{"formula": "amorphous Ge17S50Te33", "xc": "r²SCAN with HSE06's shift", "remark": "a learned potential made the glass", "index of refraction (n) for 1550 nm light": 2.854}
{"formula": "amorphous Si–B–O (26.7 at.% Si, 8 at.% B and 65.3 at.% O)", "xc": "r²SCAN with HSE06's shift", "remark": "a learned potential made the glass", "calculated Tauc bandgap E_g [eV]": 8.39, "index of refraction (n) for 633 nm light": 1.465}
{"formula": "amorphous GeTeSe (atomic ratio Ge:Te:Se = 5:45:50)", "xc": "r²SCAN+rVV10", "remark": "a learned potential made the glass", "density ρ [g/cc]": 5.017, "Young's modulus of elasticity [GPa]": 16.1, "CN_avg": 2.15, "average bond distance [Å]": 2.572, "formation energy E_f [eV/atom]": 0.0583}
{"formula": "amorphous Zn62Ga38 oxide", "xc": "r²SCAN+rVV10", "remark": "a learned potential made the glass", "density ρ [g/cc]": 5.366, "Young's modulus of elasticity [GPa]": 94.1, "⟨CN_cation⟩": 4.25, "average bond distance [Å]": 1.943, "formation energy E_f [eV/atom]": -1.74}
{"formula": "amorphous Ta58Bi25Zn9Ti8 oxide", "xc": "r²SCAN with HSE06's shift", "remark": "a learned potential made the glass", "calculated Tauc bandgap E_g [eV]": 4.20, "index of refraction (n) for 633 nm light": 2.211}
{"formula": "amorphous Si6Ge5Te49Se40", "xc": "r²SCAN with HSE06's shift", "remark": "a learned potential made the glass", "index of refraction (n) for 1550 nm light": 3.842}
{"formula": "amorphous GeSbTeSe (atomic ratio Ge:Sb:Te:Se = 10:35:22:33)", "xc": "DFT-r2SCAN", "remark": "a learned potential made the glass", "dielectric constant κ (static)": 30.9}
{"formula": "amorphous Si–Al–Y–O–N (23.8 at.% Si, 11.5 at.% Al, 3.1 at.% Y, 46.3 at.% O and 15.4 at.% N)", "xc": "r²SCAN+rVV10", "remark": "a learned potential made the glass", "density ρ [g/cc]": 2.992, "Young's modulus of elasticity [GPa]": 128, "⟨CN_cation⟩": 4.24, "average bond distance [Å]": 1.788, "formation energy E_f [eV/atom]": -2.57}
{"formula": "amorphous Si–Al–B–O–N (26.2 at.% Si, 11.2 at.% Al, 4.2 at.% B, 24.6 at.% O and 33.9 at.% N)", "xc": "r²SCAN+rVV10", "remark": "a learned potential made the glass", "density ρ [g/cc]": 2.884, "Young's modulus of elasticity [GPa]": 190, "⟨CN_cation⟩": 3.99, "average bond distance [Å]": 1.727, "formation energy E_f [eV/atom]": -1.84}
{"formula": "amorphous Hf52Si28Ba20 oxide", "xc": "r²SCAN+rVV10", "remark": "a learned potential made the glass", "density ρ [g/cc]": 6.452, "Young's modulus of elasticity [GPa]": 87.4, "⟨CN_cation⟩": 5.83, "average bond distance [Å]": 2.202, "formation energy E_f [eV/atom]": -3.45}
{"formula": "amorphous Hf–Al–O–N (25.3 at.% Hf, 15.5 at.% Al, 29.6 at.% O and 29.6 at.% N)", "xc": "DFT-r2SCAN", "remark": "a learned potential made the glass", "dielectric constant κ (static)": 19.4}
{"formula": "amorphous Si–Al–O–N (21.8 at.% Si, 14.5 at.% Al, 60.5 at.% O and 3.2 at.% N)", "xc": "r²SCAN with HSE06's shift", "remark": "a learned potential made the glass", "calculated Tauc bandgap E_g [eV]": 6.18, "index of refraction (n) for 633 nm light": 1.562}